DFT results

1. reaction MoHCp(CO)3(g) + 5 NH3(g) → Mo(s) + 5 HCN(g) + 3 CO(g) + 8 H2(g): RPBE//rev-vdW-DF2 (remark: this method missed its lab check, putting depositions too far uphill) ΔE_elec of reaction 11.97 eV, ΔG_rxn (200 °C, each gas at 1 bar) 3.53 eV, ΔG_rxn (300 °C, each gas at 1 bar) 2.18 eV, ΔG_rxn (400 °C, each gas at 1 bar) 0.80 eV